DFT results

r²SCAN predicts that monoclinic SrIrO₃ has an elongation ratio of the Wulff shape of 1.26, a flatness of the equilibrium crystal habit of 1.05, a percentage of total facet area from the dominant form in the equilibrium morphology of 18 %, an average surface energy γ_avg of the Wulff particle of 1.141 J/m², an energy of formation of a 5 nm nanocrystal of -1.695 eV/atom and a degree of sphericity of the equilibrium crystal habit of 0.95. r²SCAN gives hexagonal Y₄InN₃ (P6₃/mmc) an elongation ratio of the Wulff shape of 1.1, a flatness of the equilibrium crystal habit of 1, an average surface energy γ_avg of the Wulff particle of 1.45 J/m², an energy of formation of a 5 nm nanocrystal of -1.392 eV/atom and a degree of sphericity of the equilibrium crystal habit of 0.948. r2SCAN+rVV10 gives hexagonal Lu₅In₄ (P6₃/mcm) an elongation ratio of the Wulff shape of 1, a flatness of the equilibrium crystal habit of 1.08, a percentage of total facet area from the dominant form in the equilibrium morphology of 23 %, an average surface energy γ_avg of the Wulff particle of 1.35 J/m², an energy of formation of a 5 nm nanocrystal of -0.236 eV/atom and a degree of sphericity of the equilibrium crystal habit of 0.98. r2SCAN+rVV10 gives KAgO (I4/mmm) an elongation ratio of the Wulff shape of 1.03, a flatness of the equilibrium crystal habit of 1, a percentage of total facet area from the dominant form in the equilibrium morphology of 65 %, an average surface energy γ_avg of the Wulff particle of 0.39 J/m², an energy of formation of a 5 nm nanocrystal of -0.810 eV/atom and a degree of sphericity of the equilibrium crystal habit of 0.828. r²SCAN gives orthorhombic ScPtGe (Pnma) an elongation ratio of the Wulff shape of 1, a flatness of the equilibrium crystal habit of 1.18, a percentage of total facet area from the dominant form in the equilibrium morphology of 35 %, an average surface energy γ_avg of the Wulff particle of 1.451 J/m², an energy of formation of a 5 nm nanocrystal of -0.950 eV/atom and a degree of sphericity of the equilibrium crystal habit of 0.95. r²SCAN predicts that tetragonal NdScGe (I4/mmm) has an elongation ratio of the Wulff shape of 1, a flatness of the equilibrium crystal habit of 1.418, a percentage of total facet area from the dominant form in the equilibrium morphology of 46 %, an average surface energy γ_avg of the Wulff particle of 1.04 J/m², an energy of formation of a 5 nm nanocrystal of -0.622 eV/atom and a degree of sphericity of the equilibrium crystal habit of 0.90. r²SCAN predicts that hexagonal Zr₅Pb₃ (P6₃/mcm) has an elongation ratio of the Wulff shape of 1, a flatness of the equilibrium crystal habit of 1.05, a percentage of total facet area from the dominant form in the equilibrium morphology of 31 %, an average surface energy γ_avg of the Wulff particle of 1.399 J/m², an energy of formation of a 5 nm nanocrystal of -0.120 eV/atom and a degree of sphericity of the equilibrium crystal habit of 0.97. r2SCAN+rVV10 predicts that La3Ni2Cu3 (Cmcm) has an elongation ratio of the Wulff shape of 1.07, a flatness of the equilibrium crystal habit of 1.062, a percentage of total facet area from the dominant form in the equilibrium morphology of 18 %, an average surface energy γ_avg of the Wulff particle of 1.20 J/m², an energy of formation of a 5 nm nanocrystal of -0.003 eV/atom and a degree of sphericity of the equilibrium crystal habit of 0.94. r2SCAN+rVV10 gives cubic Ca₃GaO (Pm3̄m) an elongation ratio of the Wulff shape of 1, a flatness of the equilibrium crystal habit of 1, an average surface energy γ_avg of the Wulff particle of 0.968 J/m², an energy of formation of a 5 nm nanocrystal of -1.377 eV/atom and a degree of sphericity of the equilibrium crystal habit of 0.93. r²SCAN predicts that orthorhombic Zr₄GaC₂ (Cmcm) has an elongation ratio of the Wulff shape of 1.01, a flatness of the equilibrium crystal habit of 1.03, a percentage of total facet area from the dominant form in the equilibrium morphology of 44 %, an average surface energy γ_avg of the Wulff particle of 1.942 J/m², an energy of formation of a 5 nm nanocrystal of -0.561 eV/atom and a degree of sphericity of the equilibrium crystal habit of 0.91. r2SCAN+rVV10 gives LiSn3 (I4/mmm) an elongation ratio of the Wulff shape of 1.05, a flatness of the equilibrium crystal habit of 1, a percentage of total facet area from the dominant form in the equilibrium morphology of 24 %, an average surface energy γ_avg of the Wulff particle of 0.481 J/m², an energy of formation of a 5 nm nanocrystal of 0.015 eV/atom and a degree of sphericity of the equilibrium crystal habit of 0.98. r2SCAN+rVV10 gives tetragonal SrAc₅Se₈ (I4̄) an elongation ratio of the Wulff shape of 1, a flatness of the equilibrium crystal habit of 1.01, an average surface energy γ_avg of the Wulff particle of 0.80 J/m², an energy of formation of a 5 nm nanocrystal of -2.182 eV/atom, a degree of sphericity of the equilibrium crystal habit of 0.97 and a {001} Wulff area fraction of 4 %. r²SCAN predicts that rhombohedral Y₂CoRu₃ (R3̄m) has an elongation ratio of the Wulff shape of 1, a flatness of the equilibrium crystal habit of 1.02, a percentage of total facet area from the dominant form in the equilibrium morphology of 22 %, an average surface energy γ_avg of the Wulff particle of 1.94 J/m², an energy of formation of a 5 nm nanocrystal of -0.007 eV/atom and a degree of sphericity of the equilibrium crystal habit of 0.98. r²SCAN gives orthorhombic Mg₂TaIr₃ (Cmmm) an elongation ratio of the Wulff shape of 1.03, a flatness of the equilibrium crystal habit of 1.06, an average surface energy γ_avg of the Wulff particle of 2.20 J/m², an energy of formation of a 5 nm nanocrystal of -0.383 eV/atom and a degree of sphericity of the equilibrium crystal habit of 0.94. r²SCAN gives orthorhombic CaRhIn₄ (Pmma) an elongation ratio of the Wulff shape of 1.09, a flatness of the equilibrium crystal habit of 1.006, a percentage of total facet area from the dominant form in the equilibrium morphology of 38 %, an average surface energy γ_avg of the Wulff particle of 0.87 J/m², an energy of formation of a 5 nm nanocrystal of -0.366 eV/atom and a degree of sphericity of the equilibrium crystal habit of 0.96. r2SCAN+rVV10 predicts that tetragonal MgHg₄Te₅ (I4̄m2) has an elongation ratio of the Wulff shape of 1, a flatness of the equilibrium crystal habit of 1.299, a percentage of total facet area from the dominant form in the equilibrium morphology of 43 %, an average surface energy γ_avg of the Wulff particle of 0.29 J/m², an energy of formation of a 5 nm nanocrystal of -0.246 eV/atom and a degree of sphericity of the equilibrium crystal habit of 0.90. r²SCAN gives β-diniobium nitride (P3̄1m) an elongation ratio of the Wulff shape of 1.08, a flatness of the equilibrium crystal habit of 1, a percentage of total facet area from the dominant form in the equilibrium morphology of 47 %, an average surface energy γ_avg of the Wulff particle of 2.58 J/m², an energy of formation of a 5 nm nanocrystal of -0.777 eV/atom and a degree of sphericity of the equilibrium crystal habit of 0.95. r²SCAN predicts that Zr5Sn3O (P63/mcm) has an elongation ratio of the Wulff shape of 1, a flatness of the equilibrium crystal habit of 1.204, a percentage of total facet area from the dominant form in the equilibrium morphology of 42 %, an average surface energy γ_avg of the Wulff particle of 1.50 J/m², an energy of formation of a 5 nm nanocrystal of -0.914 eV/atom and a degree of sphericity of the equilibrium crystal habit of 0.97. r²SCAN predicts that Ca5Sb3 (P63/mcm) has an elongation ratio of the Wulff shape of 1, a flatness of the equilibrium crystal habit of 1.37, a percentage of total facet area from the dominant form in the equilibrium morphology of 37 %, an average surface energy γ_avg of the Wulff particle of 0.63 J/m², an energy of formation of a 5 nm nanocrystal of -1.026 eV/atom and a degree of sphericity of the equilibrium crystal habit of 0.94. rev-vdW-DF2 gives tetragonal Zr₃Te₂ (I4/mmm) an elongation ratio of the Wulff shape of 1, a flatness of the equilibrium crystal habit of 4.39, a percentage of total facet area from the dominant form in the equilibrium morphology of 67 %, an average surface energy γ_avg of the Wulff particle of 0.51 J/m², an energy of formation of a 5 nm nanocrystal of -0.591 eV/atom and a degree of sphericity of the equilibrium crystal habit of 0.66. r²SCAN gives cristobalite-type boron arsenate an elongation ratio of the Wulff shape of 1.243, a flatness of the equilibrium crystal habit of 1, a percentage of total facet area from the dominant form in the equilibrium morphology of 55 %, an average surface energy γ_avg of the Wulff particle of 0.70 J/m², an energy of formation of a 5 nm nanocrystal of -1.737 eV/atom and a degree of sphericity of the equilibrium crystal habit of 0.89. r2SCAN+rVV10 predicts that tetragonal PmAgGa₃ (I4̄m2) has an elongation ratio of the Wulff shape of 1, a flatness of the equilibrium crystal habit of 1.06, a percentage of total facet area from the dominant form in the equilibrium morphology of 39 %, an average surface energy γ_avg of the Wulff particle of 1.29 J/m², an energy of formation of a 5 nm nanocrystal of -0.353 eV/atom and a degree of sphericity of the equilibrium crystal habit of 0.95. r²SCAN predicts that Sc2Zr3N4 (P-3m1) has an elongation ratio of the Wulff shape of 1.06, a flatness of the equilibrium crystal habit of 1, a percentage of total facet area from the dominant form in the equilibrium morphology of 91.7 %, an average surface energy γ_avg of the Wulff particle of 1.48 J/m², an energy of formation of a 5 nm nanocrystal of -1.677 eV/atom and a degree of sphericity of the equilibrium crystal habit of 0.82. r²SCAN gives cubic MgNbFe₄ (F4̄3m) an elongation ratio of the Wulff shape of 1, a flatness of the equilibrium crystal habit of 1, an average surface energy γ_avg of the Wulff particle of 2.19 J/m², an energy of formation of a 5 nm nanocrystal of 0.251 eV/atom and a degree of sphericity of the equilibrium crystal habit of 0.97.